transition-state theory on rev-vdW-DF2//r²SCAN+rVV10 (no better than guessing on published processes) run on clean Cu(111) surface versus an a-SiO2 surface with 4.1 OH groups per nm², initial uptake of MoCl5 after the inhibitor 3-hexyne (100 Pa; a full layer wherever it stays), p_precursor = 10 Pa (remark: this method missed its lab check on sticking probabilities; first steps on ideal surfaces, not a film's selectivity; one patch of a glass that a learned potential made; the limits are for a further step that takes 1 s or no time; the slab has a lower form; this approach missed its lab check on selectivity; uptake on Cu(111) is rough; uptake on SiO2 may be too low) finished: lower limit of log10 of the uptake rate on Cu(111) over that on SiO2 (250 °C) = 0.1, upper limit of log10 of the uptake rate on Cu(111) over that on SiO2 (250 °C) = 2.0